Q: What does GGA-PBEsol give for a two-dimensional structure of Ga1 In1 Se2 (+2.25% biaxial strain in its plane)?
A: The lowest zone-center optical phonon frequency (negative if imaginary) is 44.25 cm⁻¹.

Q: What does RPBE give for rhombohedral O3 Sr1 Ti1 (R3m, no. 160) (remark: doubtful: it includes the strain energy of another functional's geometry)?
A: The relative total energy (Pm3̄m phase taken as zero) is -3.91 meV/atom.

Q: What does rev-vdW-DF2 give for cinnabar (HgS) (P3221)?
A: The bulk modulus B is 23 GPa.
Measurements on it find a bulk modulus of 19.4 GPa (cinnabar, diamond-anvil powder XRD).

Q: What does MACE-MPA-0 (machine-learned potential) give for monoclinic Cr1 Li1 S2 (C2/m, no. 12)?
A: The Hill-averaged shear modulus GH is 38.39 GPa, the Hill-averaged Young's modulus is 96.71 GPa, the maximum zone-centre vibrational frequency of the computational cell is 333.3 cm⁻¹, the ν (Hill average) is 0.259, the isotropic aggregate VP is 6.086 km/s and the transverse elastic wave velocity in the polycrystal is 3.469 km/s.

Q: What does DFT-LDA give for tetragonal Al2 Cu1 (P4/mmm, no. 123)?
A: The average DOS within approximately ±0.2 eV of the Fermi level is 0.300 states/eV per atom.

Task: estimate the GGA-PBEsol result for tetragonal Ag1 Bi1 Nb2 O7 (I4̄m2, no. 119) (at 2.5 GPa).
Answer: cell length a 3.853 Å, lattice constant c 20.84 Å, density ρ 6.600 g/cm3, mean nearest-neighbor separation 2.016 Å and mean Bi-site bond distance (CN = 12) 2.670 Å

Task: estimate the r²SCAN+D3(BJ) result for trigonal Hf1 S1 Se1 (P3m1, no. 156) (+1.5% biaxial strain in the (0001) plane).
Answer: lattice strain perpendicular to the (0001) planes -0.674 %

Q: What does GGA-PBEsol give for Hf3SiO8 (Cmmm)?
A: The density ρ is 8.589 g/cm3 and the mean nearest-neighbor separation is 1.916 Å.

Task: estimate the r²SCAN result for monoclinic Mo1 O4 W1 (Cm, no. 8) (at 4.5 GPa).
Answer: orientationally averaged effective hole mass (harmonic average) 0.424 m_e

Q: What does PET-OMat-S (machine-learned potential) give for ZnRuP2 (R3m)?
A: The mean atomic volume is 19.1 A^3/atom.

Q: What does HSE give for trigonal Al1 As2 Ga2 Sb1 (P3m1, no. 156)?
A: The computed E_gap is 0.65 eV.

Q: What does revPBE give for rhombohedral Hg1 Pb1 S1 Se1 (R3m, no. 160) (remark: doubtful: it includes the strain energy of another functional's geometry)?
A: The formation energy is -0.37 eV atom⁻¹.

Task: estimate the HSE result for trigonal Ge2 Sb1 Te5 Y1 (P3m1, no. 156).
Answer: computed E_gap 0.76 eV

Task: estimate the r²SCAN+D3(BJ) result for tetragonal Ga2 In1 P3 (I4̄m2, no. 119).
Answer: orientationally averaged effective hole mass (harmonic average) 0.224 m_e

Task: estimate the GGA-PBEsol result for orthorhombic Cs1 Nb1 O6 W1 (Imma, no. 74) (+1.5% biaxial strain in the (100) plane) (remark: doubtful).
Answer: orientationally averaged effective hole mass (harmonic average) 1.618 m_e

Task: estimate the DFT-LDA result for hexagonal Cd1 Mg1 Na2 (P6₃/mmc, no. 194).
Answer: formation energy 0.00 eV atom⁻¹